First-principles data

Q: What does harmonic transition-state theory on optB88-vdW//rev-vdW-DF2 give for the reaction RuCl2(CO)3* → RuCl2(CO)2* + CO* on Ru(0001) (remark: the same calculation in rev-vdW-DF2 missed its lab check on barriers; it probably has a faster way to split; further bonds break past the saddle)?
A: The log10(k<sub>f</sub>/s⁻¹) at 200 °C is 10.5, the log10(k<sub>f</sub>/s⁻¹) at 300 °C is 10.9, the log10(k<sub>f</sub>/s⁻¹) at 400 °C is 11.1, the log10 of the reverse reaction rate per site in s⁻¹ at unit coverages and 300 °C is 5.7 and the reactive sticking coefficient at 300 °C (log10) is 0.0.

Task: estimate the harmonic transition-state theory on rev-vdW-DF2 result for H abstraction from CH<sub>3</sub>OH* to give CH<sub>3</sub>O* and H* on Mo(110) bearing 1.7 PhEt per nm² (1.75 nm² cell, PhEt: ethylbenzene) (remark: this method missed its lab check on clean surfaces' barriers; the search may have missed a lower arrangement of the layer).
Answer: log10(k<sub>f</sub>/s⁻¹) at 200 °C 12.6, log10(k<sub>f</sub>/s⁻¹) at 300 °C 12.6, log10(k<sub>f</sub>/s⁻¹) at 400 °C 12.6 and log10 of the reverse reaction rate per site in s⁻¹ at unit coverages and 300 °C -1.3